DFT results

MoSSe, sheet, +1% biaxial strain in its plane; vdW-DF-cx; lowest optical phonon at the zone centre (negative if imaginary) 202.7 cm⁻¹
WC-type MoN (P-6m2); DFT (PBE); lowest optical phonon at the zone centre (negative if imaginary) 476.8 cm⁻¹
AlRu₂W (Fm-3m, #225); DFT (PBEsol); lowest optical phonon at the zone centre (negative if imaginary) 148.4 cm⁻¹
Mg4SnSiO8 (P3m1); rigid-ion Morse (force field); lowest optical phonon at the zone centre (negative if imaginary) -64.90 cm⁻¹